DFT results

Compound	Space group	System	Method	Remark	Result
ThPd	Pnma	(001) surface, 5.8 Å film	r²SCAN	-	mean distance to the nearest neighbour 2.826 Å; distance between the film's outermost nuclei 4.498 Å; shortest distance between two atoms 2.809 Å
TiHfN(010) surface	Cmmm, #65	t_film = 7.5 Å	r²SCAN	-	mean distance to the nearest neighbour 2.121 Å; distance between the film's outermost nuclei 6.495 Å; shortest distance between two atoms 2.089 Å
CuLiO2(100) surface	C2/m, #12	t_film = 5.0 Å	GGA-PBEsol	-	mean distance to the nearest neighbour 1.893 Å; distance between the film's outermost nuclei 3.079 Å; shortest distance between two atoms 1.831 Å
AlBP2(010) surface	Cm, #8	t_film = 6.6 Å	GGA-PBEsol	-	mean distance to the nearest neighbour 2.002 Å; distance between the film's outermost nuclei 6.984 Å; shortest distance between two atoms 1.796 Å
fct PtCo(110) surface	-	t_film = 3.8 Å	GGA-PBEsol	-	mean distance to the nearest neighbour 2.471 Å; distance between the film's outermost nuclei 1.874 Å; shortest distance between two atoms 2.431 Å
Sn2CuAu(10-10) surface	P-3m1, #164	t_film = 14.9 Å	GGA-PBE	-	mean distance to the nearest neighbour 2.692 Å; distance between the film's outermost nuclei 13.31 Å; shortest distance between two atoms 2.640 Å
B2 rubidium iodide(110) surface	-	t_film = 15.4 Å	GGA-PBEsol	-	mean distance to the nearest neighbour 3.738 Å; distance between the film's outermost nuclei 12.36 Å; shortest distance between two atoms 3.699 Å
Nb2W3Mo2	C2/m	(100) surface, 9.9 Å film	DFT-LDA	-	mean distance to the nearest neighbour 2.659 Å; distance between the film's outermost nuclei 8.904 Å; shortest distance between two atoms 2.633 Å
Ag	-	(0001) film, about 7 Å thick, with Co for the outermost Ag	GGA-PBE	-	mean distance to the nearest neighbour 2.721 Å; height between the outermost atoms 4.261 Å; distance from a replaced site to the nearest atom of the rest of the film 2.721 Å
FeMnCaP2(100) surface	I-4m2, #119	t_film = 5.7 Å	GGA-PBEsol	doubtful	mean distance to the nearest neighbour 2.334 Å; distance between the film's outermost nuclei 4.189 Å; shortest distance between two atoms 2.143 Å
PdTe2	Pa-3	(111) surface, 11.4 Å film	GGA-PBEsol	-	mean distance to the nearest neighbour 2.657 Å; distance between the film's outermost nuclei 10.00 Å; shortest distance between two atoms 2.626 Å
LiMnPO4	I-4	(100) surface, 12.1 Å film	GGA-PBEsol	-	mean distance to the nearest neighbour 1.664 Å; distance between the film's outermost nuclei 11.46 Å; shortest distance between two atoms 1.518 Å
barium pernitride(010) surface	C2/c, #15	t_film = 6.5 Å	r²SCAN	-	mean distance to the nearest neighbour 1.698 Å; distance between the film's outermost nuclei 5.184 Å; shortest distance between two atoms 1.195 Å
Rb2ClI	P4/mmm	(110) surface, 14.6 Å film	r²SCAN	-	mean distance to the nearest neighbour 3.483 Å; distance between the film's outermost nuclei 12.54 Å; shortest distance between two atoms 3.285 Å
PbGeSSe(100) surface	Pmn21, #31	t_film = 4.1 Å	GGA-PBEsol	-	mean distance to the nearest neighbour 2.640 Å; distance between the film's outermost nuclei 2.241 Å; shortest distance between two atoms 2.600 Å
BiSbSe2Te	P2/m, #10	2D sheet, 1-layer	PBE+D3(BJ)	-	mean distance to the nearest neighbour 2.880 Å; height between the outermost atoms 7.286 Å; lattice constant a 4.140 Å; lattice constant b 7.186 Å
NiRhAs(100) surface	P4/nmm, #129	t_film = 3.6 Å	GGA-PBEsol	-	mean distance to the nearest neighbour 2.389 Å; distance between the film's outermost nuclei 2.080 Å; shortest distance between two atoms 2.378 Å
Ga2BaAs2(010) surface	P21/c, #14	t_film = 19.7 Å	GGA-PBEsol	-	mean distance to the nearest neighbour 2.615 Å; distance between the film's outermost nuclei 17.84 Å; shortest distance between two atoms 2.310 Å
wurtzite ZnS	P63mc	(10-10) surface, 9.8 Å film	r²SCAN	-	mean distance to the nearest neighbour 2.273 Å; distance between the film's outermost nuclei 8.017 Å; shortest distance between two atoms 2.204 Å
ordered Ga0.75Al0.25As(010) surface	Cm, #8	t_film = 5.9 Å	DFT-LDA	-	mean distance to the nearest neighbour 2.420 Å; distance between the film's outermost nuclei 4.414 Å; shortest distance between two atoms 2.395 Å
molybdenum	-	slab model of the (111) surface, t ≈ 10 Å, outermost Mo atoms replaced with W	GGA-PBEsol	-	mean distance to the nearest neighbour 2.566 Å; height between the outermost atoms 8.475 Å; distance from a replaced site to the nearest atom of the rest of the film 2.449 Å
Cr2SbBr2I	Pmm2	sheet, 2 layers	rev-vdW-DF2	-	mean distance to the nearest neighbour 2.592 Å; height between the outermost atoms 13.77 Å; mean spacing of the layers 7.840 Å
B35 iron germanide(10-10) surface	-	t_film = 15.6 Å	GGA-PBEsol	-	mean distance to the nearest neighbour 2.418 Å; distance between the film's outermost nuclei 13.94 Å; shortest distance between two atoms 2.390 Å
LuAuSn	F-43m	(110) surface, 11.6 Å film	GGA-PBEsol	-	mean distance to the nearest neighbour 2.815 Å; distance between the film's outermost nuclei 9.718 Å; shortest distance between two atoms 2.746 Å